{"formula": "Fe7Ga12", "sg": "P-1", "xc": "r2SCAN meta-GGA", "enthalpy of formation [eV atom⁻¹]": -0.1}
{"formula": "SrPdCu2Ga", "sg": "Imm2", "xc": "r2SCAN meta-GGA", "average Bader volume of Sr [Å3]": 18.2, "average Bader volume of Pd [Å3]": 22.1, "average Bader volume of Cu [Å3]": 17.4, "average Bader volume of Ga [Å3]": 18.3}
{"formula": "Ca2AgAuSb2", "sg": "Pm", "xc": "r²SCAN+rVV10", "calculated band-gap energy [eV]": 0.0}
{"formula": "Cs2CeGe2O6", "sg": "R-3m", "xc": "r²SCAN+U", "average Bader volume of Cs [Å3]": 31.9, "average Bader volume of Ce [Å3]": 15.9, "average Bader volume of Ge [Å3]": 11.3, "average Bader volume of O [Å3]": 16.3}